hexagonal Zr5Al3C (P63/mcm, #193) was studied in r2SCAN, where its energy of the highest-frequency phonon mode equals 81 meV.

monoclinic La6As2P3Se (C2/m, #12) was studied in r2SCAN, where its energy of the highest-frequency phonon mode equals 32 meV.

Within r2SCAN, orthorhombic Y2ScRuGa3Ge2 (Amm2, #38) is found to have an energy of the highest-frequency phonon mode of 30 meV.

Within PBEsol on HSE06 bands with spin–orbit coupling, free holes in 4H-SiC is found to have an energy of the highest-frequency phonon mode of 121 meV.

Within r2SCAN, beta-Ta (P-421m, #113) is found to have an energy of the highest-frequency phonon mode of 29 meV.

Within PBEsol on HSE06 bands with spin–orbit coupling, free holes in cubic In4AsP3 (P-43m, #215) is found to have an energy of the highest-frequency phonon mode of 41 meV.

hexagonal ScHfB4 (P6/mmm, #191) was studied in PBEsol with spin–orbit coupling, where its energy of the highest-frequency phonon mode equals 100 meV.

tetragonal Ir2HfAl (I4/mmm, #139) was studied in r2SCAN, where its energy of the highest-frequency phonon mode equals 42 meV.